* Pt4Mo (space group I4/m, #87): HSE03 calculated band gap 0.0 eV
* InO (space group I4/mmm), +2% biaxial strain in the (001) plane: DFT-HSE06 calculated band gap 1.3 eV
* GaInCu2Se4 (space group I-4, #82): M06-2X calculated band gap 4.0 eV
* NbAlO4 (space group I-4m2, #119), ε_biax = -1% in the (001) plane: M08-HX calculated band gap 6.2 eV
* Al2Pd4YCa (space group P-6m2, #187): MGGAC calculated band gap 0.0 eV
* ZnCuLaMg (space group Imm2, #44): DFT (LDA) calculated band gap 0.0 eV
* ordered Mg0.5Zn0.5O (space group P-4m2, #115), P = 1.5 GPa: QSGW calculated band gap 5.6 eV; vs experiment: Mg0.5Zn0.5O (alloy): band gap 4.5 eV (film, metastable solid solution)
* LaCO3F (space group P-62m, #189), shear strain of +2.4% between the [0001] and [11-20] directions: HISS+SOC calculated band gap 7.8 eV